Computed values

polar orthorhombic Hf<sub>0.5</sub>Zr<sub>0.5</sub>O<sub>2</sub> (space group 29) with cation-site K at 6.25% and compensating O vacancies on 4.69% of the O sublattice, zero stress, one Hf<sub>15</sub>Zr<sub>15</sub>K<sub>2</sub>O<sub>61</sub> special quasirandom structure (SQS) by LDA (remark: a more distorted form of the stress-free polar phase is lower) → ε<sub>r</sub>^S (static, mean) 22.0, static dielectric constant for E ∥ a (long axis), clamped cell 20.0, clamped static relative permittivity along b 22.7, polar-axis (c) static dielectric constant, strain-clamped 23.4